Simulation summary

According to r2SCAN meta-GGA, orthorhombic ReBa₂O₃N in Cmcm has an average Ba Bader charge of 1.52 e, an average Re Bader charge of 2.22 e, an average O Bader charge of -1.33 e and an average N Bader charge of -1.29 e. At the r2SCAN meta-GGA level, tetragonal NbTi₂Hf in P4/mmm shows an average Hf Bader charge of -0.05 e, an average Ti Bader charge of 0.51 e and an average Nb Bader charge of -0.98 e. According to r2SCAN meta-GGA, tetragonal Pd₃MoHf₄ in P4/mmm has an average Hf Bader charge of 1.44 e, an average Mo Bader charge of -1.18 e and an average Pd Bader charge of -1.52 e. According to r2SCAN meta-GGA, CsRb2AgF6 in P21/c has an average Cs Bader charge of 0.93 e, an average Rb Bader charge of 0.91 e, an average Ag Bader charge of 1.56 e and an average F Bader charge of -0.72 e. At the r²SCAN+rVV10 level, tetragonal Au₂CuLa₄Sb₈ in I4̄2m shows an average La Bader charge of 1.53 e, an average Cu Bader charge of 0.00 e, an average Au Bader charge of -0.85 e and an average Sb Bader charge of -0.55 e. At the r2SCAN meta-GGA level, TiNb4Tc5 in P4/mmm shows an average Ti Bader charge of 1.34 e, an average Nb Bader charge of 1.00 e and an average Tc Bader charge of -1.07 e. At the r²SCAN+rVV10 level, SiSeS in Ima2 shows an average Si Bader charge of 2.49 e, an average Se Bader charge of -1.14 e and an average S Bader charge of -1.35 e. At the r2SCAN meta-GGA level, tetragonal InRh₂Mg₂Sc₅ in P4/mbm shows an average Sc Bader charge of 1.38 e, an average Mg Bader charge of 0.57 e, an average Rh Bader charge of -3.00 e and an average In Bader charge of -2.04 e. According to r²SCAN+rVV10, triclinic C₂₆H₃₄I₂N₆Ni in P1̄ has an average N Bader charge of -0.57 e, an average H Bader charge of 0.04 e, an average Ni Bader charge of 0.54 e, an average C Bader charge of 0.09 e and an average I Bader charge of -0.43 e. At the r2SCAN meta-GGA level, orthorhombic strontium monogermanide in Pnma shows an average Sr Bader charge of 1.30 e and an average Ge Bader charge of -1.30 e. According to r2SCAN meta-GGA, MoNi2Pt6 in C2/m has an average Mo Bader charge of 1.21 e, an average Ni Bader charge of 0.27 e and an average Pt Bader charge of -0.29 e. At the r2SCAN meta-GGA level, TiVMo6 in P4/mmm shows an average Ti Bader charge of 1.17 e, an average V Bader charge of 0.73 e and an average Mo Bader charge of -0.32 e. At the r²SCAN+rVV10 level, monoclinic HgAg₂GeTeS₃ in Cm shows an average Ag Bader charge of 0.37 e, an average Hg Bader charge of 0.46 e, an average Ge Bader charge of 1.18 e, an average Te Bader charge of -0.18 e and an average S Bader charge of -0.74 e. At the r²SCAN+rVV10 level, CsBiZnSe3 in P21/m shows an average Cs Bader charge of 0.80 e, an average Bi Bader charge of 1.18 e, an average Zn Bader charge of 0.78 e and an average Se Bader charge of -0.92 e. At the r2SCAN meta-GGA level, AgZnRhF6 in P-31c shows an average Ag Bader charge of 0.87 e, an average Zn Bader charge of 1.51 e, an average Rh Bader charge of 1.65 e and an average F Bader charge of -0.67 e. According to r2SCAN meta-GGA, tetragonal ZnAu₂Ca₅ in I4/mcm has an average Ca Bader charge of 1.26 e, an average Au Bader charge of -1.94 e and an average Zn Bader charge of -2.42 e. At the r²SCAN+U level, orthorhombic NiMg₁₄CaO₁₆ in Pmmm shows an average Ca Bader charge of 1.47 e, an average Mg Bader charge of 1.74 e, an average Ni Bader charge of 1.25 e and an average O Bader charge of -1.70 e. At the r2SCAN meta-GGA level, monoclinic Al₃Cu₆PdLa₂ in P2/m shows an average La Bader charge of 1.46 e, an average Pd Bader charge of -1.01 e, an average Cu Bader charge of -0.72 e and an average Al Bader charge of 0.81 e. According to r2SCAN meta-GGA, tetragonal KRb₂AsO₄ in I4̄2m has an average Rb Bader charge of 0.86 e, an average K Bader charge of 0.87 e, an average As Bader charge of 2.74 e and an average O Bader charge of -1.33 e. According to r2SCAN meta-GGA, tetragonal In₂Pt₉Hf in P4/mmm has an average Hf Bader charge of 2.01 e, an average Pt Bader charge of -0.47 e and an average In Bader charge of 1.12 e. At the r2SCAN meta-GGA level, trigonal Ga₂Pd₂TiMg in P3̄m1 shows an average Mg Bader charge of 1.60 e, an average Ti Bader charge of 1.35 e, an average Pd Bader charge of -1.32 e and an average Ga Bader charge of -0.16 e. At the r2SCAN meta-GGA level, monoclinic Pd₃SrSb₂ in C2/m shows an average Sr Bader charge of 1.42 e, an average Pd Bader charge of -0.46 e and an average Sb Bader charge of -0.02 e. At the r2SCAN meta-GGA level, cubic Cr₄MoZr in F4̄3m shows an average Zr Bader charge of 1.41 e, an average Mo Bader charge of -0.23 e and an average Cr Bader charge of -0.30 e. According to r²SCAN+rVV10, monoclinic digallium triselenide in P2₁/c has an average Ga Bader charge of 1.06 e and an average Se Bader charge of -0.70 e. At the r2SCAN meta-GGA level, tetragonal MgLaSr in I4mm shows an average Sr Bader charge of 0.99 e, an average La Bader charge of 0.02 e and an average Mg Bader charge of -1.01 e. According to r2SCAN meta-GGA, orthorhombic ZnMg₁₄Si in Amm2 has an average Zn Bader charge of -2.79 e and an average Si Bader charge of -3.03 e. At the r2SCAN meta-GGA level, orthorhombic CdPd₂P₂O₈ in Fddd shows an average Cd Bader charge of 1.47 e, an average Pd Bader charge of 1.02 e, an average P Bader charge of 3.86 e and an average O Bader charge of -1.41 e. According to r2SCAN meta-GGA, EuAsO2I in P21/m has an average Eu Bader charge of 1.58 e, an average As Bader charge of 1.69 e, an average O Bader charge of -1.28 e and an average I Bader charge of -0.72 e. According to r2SCAN meta-GGA, MgZrO3 in R3c has an average Mg Bader charge of 1.76 e, an average Zr Bader charge of 2.66 e and an average O Bader charge of -1.47 e. At the r2SCAN meta-GGA level, Cr4Mn in C2/m shows an average Cr Bader charge of 0.02 e and an average Mn Bader charge of -0.10 e. At the r2SCAN meta-GGA level, trigonal GaAu₃Mg₂ in P3̄m1 shows an average Mg Bader charge of 1.64 e, an average Au Bader charge of -1.25 e and an average Ga Bader charge of 0.47 e. At the r2SCAN meta-GGA level, tetragonal ordered Hf₁.₅Ti₀.₅Rh in P4/mmm shows an average Hf Bader charge of 1.01 e, an average Ti Bader charge of 0.39 e and an average Rh Bader charge of -1.71 e.